Calculated properties

ZnWN2 in R3m by hybrid HSE06, Reuss's bound at 300 K -> Reuss bulk modulus BR at 300 K (HSE06) 272.2 GPa